[RPBE] Sc transport along the Σ11 (113)/[11̄0] symmetric tilt grain boundary in face-centred cubic Rh (remark: the same calculation in r2SCAN missed its lab check): energy of substitutional Sc above the most favourable Sc configuration there = 0.00 eV, energy of the Sc_Rh–V_Rh pair relative to the most stable Sc state there = 0.71 eV
[RPBE] bulk diffusion of Sc in Ru (remark: the same calculation in r2SCAN missed its lab check): energy of substitutional Sc above the most favourable Sc configuration there = 0.00 eV, energy of the Sc_Ru–V_Ru pair relative to the most stable Sc state there = 2.32 eV